[TM] TaTiRu10 (space group Imm2) (remark: doubtful: it includes the strain energy of another functional's geometry): mixing energy relative to TaRu5 and TiRu5 in the P-62m structure = 2.397 meV atom⁻¹